DFT results

compound & case & functional & remark & result \\
\hline
bare W(110) & Mo atom (bonded to 8 C, and to 4 W of the surface) of intact adsorbed Mo(C6H6)2, coverage 0.88 per nm² & RPBE ΔSCF on r²SCAN+rVV10 geometries & not checked against measurements; partly dissociated, with a bond stretched by over 18%; less sure for a transition metal in a compound & XPS chemical shift of Mo 3d5/2 vs. Mo bonded to 12 C in Mo(C6H6)2(g) (adsorbate-free surface work function added) 0.02 eV \\
hydroxylated m-HfO2(-111) with terminal and bridging OH coverages of 2.3 and 2.3 nm⁻² & Mo atom (bonded to 4 N, and to 2 O of the surface) of intact adsorbed Mo(NtBu)2(NMe2)2, at a coverage of 0.57/nm² & r²SCAN ΔSCF on r²SCAN+rVV10 geometries & not checked against measurements; less sure for a transition metal in a compound & core-level Mo 3d5/2 binding-energy shift (relative to Mo bonded to 4 N in gaseous Mo(NtBu)2(NMe2)2) 0.20 eV; initial-state part of the Mo 3d5/2 shift (relative to Mo bonded to 4 N in gaseous Mo(NtBu)2(NMe2)2) 1.09 eV; final-state (screening) part of the Mo 3d5/2 shift (relative to Mo bonded to 4 N in gaseous Mo(NtBu)2(NMe2)2) -0.89 eV \\
GaN(10-10), with one F on each top Ga and one H on each top N & Mo atom (in Cl2MoO2; bonded to 2 O and 2 Cl, and to 2 F of the surface) of reacted MoO2Cl2 (turned into Cl2FMoO2 (with F from the slab, on F and Ga)), at a coverage of 1.01/nm² & HSE06 ΔSCF on r²SCAN+rVV10 geometries & not checked against measurements; other products may be lower; less sure, as electrons probably drifted into a level that the hole pulls down; less sure for a transition metal in a compound & Mo 3d5/2 binding energy shift with respect to Mo bound to 2 O and 2 Cl atoms in gaseous MoO2Cl2 -0.39 eV \\
bare Co(0001) & Mo atom (in Cl2Mo; bonded to 2 Cl, and to 4 Co of the surface) of the adsorbed product of the step MoCl3* → MoCl2* + Cl* (earlier: MoCl5 dissociates at its bond to Cl, then the fragment gives Cl to the face), coverage 1.19 per nm² & r²SCAN ΔSCF on r²SCAN+rVV10 geometries & not checked against measurements; the product may have lower forms; about the mean of a spin-split line; may include a change of magnetic state; less sure for a transition metal in a compound & vacuum-referenced Mo 3d5/2 binding-energy shift from Mo bonded to 6 C in gas-phase molybdenum hexacarbonyl (using the adsorbate-free surface's work function) -2.05 eV; final-state (screening) part of the Mo 3d5/2 shift (relative to Mo bonded to 6 C in gaseous hexacarbonylmolybdenum, after adding the adsorbate-free surface's work function) -3.65 eV \\